{"compound": "α-NbPd₃", "system": "Li dopant on a Pd site (site 1 of 2), 3.7% Li-doped", "method": "r²SCAN+SOC", "DOS within ~0.4 eV of E_F [states/eV per atom]": 0.486}
{"compound": "Cs2K2CdP2", "space_group": "R-3m", "method": "PBEsol", "remark": "doubtful", "relative permittivity ε_r (electronic contribution, averaged over directions)": 5.200, "long-wavelength refractive index n_∞ averaged over polarisation directions": 2.280}
{"compound": "Ti3Co2Cu", "space_group": "P4/mmm", "system": "(110) surface, 6.3 Å film", "method": "SOGGA", "remark": "doubtful: it includes the strain energy of another functional's geometry", "specific surface energy [J/m2]": 2.09}
{"compound": "HfTaFe4", "space_group": "P-3m1", "system": "neutral Fe vacancy (site 2 of 3), 36-atom cell", "method": "PBEsol", "DOS within ~0.4 eV of E_F [states/eV per atom]": 1.129, "degree of spin polarisation around E_F [%]": -10.01, "total magnetic moment per cell [Bohr magnetons]": 26.52, "maximum site-projected spin moment [Bohr magnetons]": 1.559}